First-principles data

MgBeSe<sub>2</sub> (#122), (110) surface plane, 6.0 Å film by HSE -> electron affinity 3.14 eV
CdAl4Sb2As2Se (Pm) by TM -> average electron effective mass 0.17 m₀
NiCu<sub>2</sub>In (#123), Sn<sub>In</sub> defect, 1 in 8 by optB88-vdW (remark: doubtful: it includes the strain energy of another functional's geometry) -> substitution energy E<sub>sub</sub> 0.00 eV
MgBe<sub>2</sub>Zn<sub>2</sub>S<sub>5</sub> (#160), (11-20) surface plane, 3.7 Å film by r²SCAN -> computed energy gap 3.81 eV
In<sub>3</sub>S<sub>4</sub> (#141), Ge<sub>In</sub> defect (6-fold site), 1 in 12 by r²SCAN -> substitution energy E<sub>sub</sub> 0.78 eV
TiTaNb<sub>2</sub>N<sub>4</sub> (#99), neutral Nb<sub>Ti</sub> defect, 32-atom cell by r²SCAN -> near-Fermi-level density of states (DOS, window half-width ≈ 0.4 eV) 0.419 states/eV per atom
Ce<sub>2</sub>Ru<sub>2</sub>Al (#64), (110) surface plane, 10.1 Å film by HSE -> computed energy gap 0.00 eV
NaH<sub>3</sub>N<sub>2</sub>C<sub>2</sub>O<sub>3</sub> (#11), F<sub>O</sub> defect (site 1 of 3), 1 in 12 by r²SCAN -> cell spin magnetic moment 1 μB, largest on-site spin moment 0.343 μB
MgV<sub>2</sub>Pd<sub>9</sub> (#123), neutral v<sub>Mg</sub> defect, 48-atom cell, from the pure elements by GGA-PBEsol -> E<sub>form</sub> 3.17 eV
alpha-quartz SiO<sub>2</sub> (#154), Mg<sub>Si</sub> defect, 1 in 9 by r²SCAN -> cell spin magnetic moment 2 μB, largest on-site spin moment 0.404 μB
TaNbSnO6 (Cm) by HSE (remark: doubtful: the cell and its end members may not have kept one structure) -> Ta<sub>2</sub>SnO<sub>6</sub>–Nb<sub>2</sub>SnO<sub>6</sub> mixing energy (C2/m endmembers as reference) -7.808 meV per atom
NiSi (#12) by r²SCAN -> near-Fermi-level density of states (DOS, window half-width ≈ 0.2 eV) 0.291 states/eV per atom, mean Fermi velocity ⟨v<sub>F</sub>⟩ 6.929 10⁵ m/s
CaAs<sub>2</sub> (#62) by HSE -> computed ε(lowest unoccupied) − ε(highest occupied) 0.095 eV
Fe<sub>6</sub>Ga<sub>2</sub>B (#189) by PET-OMat-S (machine-learned potential) -> Hill-averaged shear modulus G<sub>H</sub> 69.73 GPa, Young's modulus (Voigt–Reuss–Hill average) 178.6 GPa, elastic constant C<sub>11</sub> 220.0 GPa, elastic constant C<sub>12</sub> 112.3 GPa, elastic constant C<sub>13</sub> 91.67 GPa, elastic constant C<sub>33</sub> 194.4 GPa
HfTaCN (#156), Si<sub>C</sub> defect, 1 in 9 by HSE -> near-Fermi-level density of states (DOS, window half-width ≈ 0.4 eV) 0.158 states/eV per atom
Mg3La2Co2 (C2/m), (100) surface, 14.9 Å film by PBEsol+DMFT -> computed energy gap 0.00 eV